Fe7Co (R-3m) was studied in PBEsol, where its magnetic moment equals 2.20 μB per atom. Within TASK, NaLi2CrO4 (I-42m) (under 5 GPa) is found to have a magnetic moment of 0.12 μB per atom. TiMnFeGa (P-43m) was studied in PBEsol, where its magnetic moment equals 0.48 μB per atom. L12 Fe3Ga was studied in optPBE-vdW, where its magnetic moment equals 1.74 μB per atom. MgVRh4Ga2 (P4/mmm) was studied in r2SCAN+SOC, where its magnetic moment equals 0.14 μB per atom. Within PBEsol, TlFeF6 (R-3) is found to have a magnetic moment of 0.62 μB per atom. CuZn2P2O8 (P-1) (under biaxial strain of -1.2% in the (100) plane) was studied in r2SCAN, where its magnetic moment equals 0.08 μB per atom. Fe2Pd3Pt2Ni (Pmm2) was studied in LDA, where its magnetic moment equals 0.95 μB per atom. CoRh4 (I4/m) was studied in HSE06, where its magnetic moment equals 0.84 μB per atom. Within PBEsol, CoAu3In3Sn (Pmm2) (ferromagnetic (010) planes stacked antiferromagnetically) is found to have a magnetic moment of 0.00 μB per atom. Y6RuO12 (R-3) was studied in r2SCAN, where its magnetic moment equals 0.11 μB per atom. U2Co3Si (P63/mmc) (under biaxial strain of +2.4% in the (0001) plane) was studied in BEEF-vdW, where its magnetic moment equals 0.33 μB per atom.